{"formula": "metallic silver (Ag)", "xc": "RPBE", "remark": "not checked against measurements", "G/A (ballistic) across (001) [×10¹⁵ S/m²]": 0.821, "G/A (ballistic) across (110) [×10¹⁵ S/m²]": 0.866, "G/A (ballistic) across (111) [×10¹⁵ S/m²]": 0.826, "⟨G/A⟩ in the ballistic limit, averaged over all plane normals [×10¹⁵ S/m²]": 0.842}
{"formula": "Li₂Tl intermetallic", "sg": "Cmcm, No. 63", "case": "after r2SCAN structural relaxation, unit cell with a < c < b", "xc": "DFT-PBEsol", "G/A (ballistic) across (001) [×10¹⁵ S/m²]": 0.612, "G/A (ballistic) across (100) [×10¹⁵ S/m²]": 0.491, "G/A (ballistic) across (010) [×10¹⁵ S/m²]": 0.411, "G/A (ballistic) across (110) [×10¹⁵ S/m²]": 0.495, "G/A (ballistic) across (101) [×10¹⁵ S/m²]": 0.556, "G/A (ballistic) across (011) [×10¹⁵ S/m²]": 0.591}
{"formula": "Al₃Ir intermetallic", "sg": "P6₃/mmc, No. 194", "xc": "DFT-PBEsol", "remark": "not checked against measurements; the lattice has imaginary phonons at 295 K in one or more functionals", "G/A (ballistic) across (0001) [×10¹⁵ S/m²]": 0.400, "G/A (ballistic) across (10-10) [×10¹⁵ S/m²]": 0.266, "G/A (ballistic) across (11-20) [×10¹⁵ S/m²]": 0.272, "G/A (ballistic) across (10-11) [×10¹⁵ S/m²]": 0.302, "⟨G/A⟩ in the ballistic limit, averaged over all plane normals [×10¹⁵ S/m²]": 0.317}
{"formula": "niobium nickel boride NbNiB", "sg": "Cmcm, No. 63", "case": "r2SCAN-optimized geometry with lattice parameters c < a < b", "xc": "r2SCAN + SOC", "G/A (ballistic) across (001) [×10¹⁵ S/m²]": 0.501, "G/A (ballistic) across (100) [×10¹⁵ S/m²]": 0.551, "G/A (ballistic) across (010) [×10¹⁵ S/m²]": 0.287, "G/A (ballistic) across (110) [×10¹⁵ S/m²]": 0.544, "G/A (ballistic) across (101) [×10¹⁵ S/m²]": 0.521, "G/A (ballistic) across (011) [×10¹⁵ S/m²]": 0.492}